the reaction Hacac* → acac* + H* on Al/Cu-terminated η2-CuAl(001) (axes b < c < a), Hacac: acetylacetone (enol), acac: acetylacetonate | rev-vdW-DF2 (remark: not checked against measurements) | energy change of the surface reaction, each species adsorbed on its own -0.18 eV
Ru(0001) with no preadsorbed species, band of the symmetric C-H stretch of CH2 bonded to O and Ru (one mode per cell) at the reacting site after the step OMe* → H2C=O* + H* (earlier: OMe is adsorbed alone), simulation cell of 1.0 nm² | r²SCAN+rVV10 (remark: such values missed their lab check in r2SCAN+rVV10; the product may have lower forms) | harmonic normal-mode frequency 2961 cm⁻¹ | anharmonicity-corrected wavenumber (Morse model) 2822 cm⁻¹ | harmonic frequency of the deuterated isotopologue (D replacing H) 2139 cm⁻¹
titanium-doped HfO2, monoclinic P21/c polymorph, 12.5% cation-site doping, +2% biaxial strain relative to the polar phase's (001) plane, lowest-energy orientation for this phase, one Hf28Ti4O64 SQS cell | r²SCAN+rVV10 (remark: not checked against measurements) | energy referenced to the polar Pca21 film -74.7 meV per formula unit
ZB gallium arsenide, O incorporated on the As sublattice complexed with Ga on the As site, lowest-energy configuration for each charge state | DD-r²SCAN | Ω_rel for q = -1 with E_F at the valence-band maximum -11.7 Å3 | trace of the relaxation volume tensor for q = -1, E_F at the CBM -29.9 Å3 | (dE_f/dε_∥)_min over orientations, (001) biaxial strain, tension positive, q = -1, E_F = E_VBM 47 meV/% | largest (most positive) strain derivative of the formation energy among defect orientations, (001) biaxial tension, charge state -1, Fermi level at the valence band maximum 95 meV/% | strain sensitivity of the defect formation energy under [110] uniaxial tensile stress, signed minimum over orientations (q = -1, Fermi level at VBM) -15 meV/% | strain coefficient of the formation energy (tension positive) for uniaxial loading along [110] with free lateral relaxation, most positive over orientations, charge -1, Fermi level at E_V 65 meV/%
single In adatom on clean AlN(10-10) | GGA-PBEsol (remark: the same calculation in r2SCAN+rVV10 missed its lab check on metal adatoms) | adsorption energy referenced to the isolated gas-phase atom (negative if bound) -2.052 eV
InGaZnO4 in the amorphous state, O atom (bonded to 2 In and 2 Zn; 3.04 Å from the defect) at an O vacancy holding one H (charge -1; as H on metal; the missing O was bonded to 3 In and 1 Zn; nearest metals In at 1.7 Å, Zn at 1.7 Å, In at 2.1 Å, In at 2.5 Å and Ga at 3.6 Å) | HSE06 on r²SCAN geometries (remark: such values missed their lab check; a learned potential made the glass; it may ionize in a larger cell; metals trap two of the electrons, and in HSE06 such forms are almost never as stable as charge +1) | ¹⁷O NMR quadrupolar coupling parameter C_Q 3.22 MHz
anatase (titanium dioxide), Y incorporated on the Ti sublattice, charge 0, spin 1/2, about C2v symmetry, nucleus: Y with 6 O at 2.12 to 2.33 Å, part of the defect, 2.33 Å from the atom with the most spin | PBEsol on HSE06 geometries (remark: a lower, rearranged state exists) | ∫(ρ↑ − ρ↓) dV over the atom's Voronoi cell -0.001 electrons
monoclinic zirconia, Sr incorporated on the Zr sublattice complexed with Ge incorporated on the Zr sublattice, charge -1, spin 1/2, about C1 symmetry, nucleus: Zr with 7 O at 2.07 to 2.21 Å, 2.16 Å from the atom with the most spin | PBEsol on HSE06 geometries (remark: this charge is never the stable one; the isotropic part is numerically unsure by about 3 MHz; the isotropic part lacks core polarization) | ⁹¹Zr Fermi contact term A_iso 5.61 MHz